Simulation summary

Calculations on CdBe3S3Se (Pmm2) with PET-OMAD-S (machine-learned potential) yield a formation energy of -0.9 eV per atom.

With PET-MAD-S 1.6 (machine-learned potential), we obtain for ordered BaMg0.5Zn0.5As2 (I-4m2) a formation energy of -0.9 eV per atom.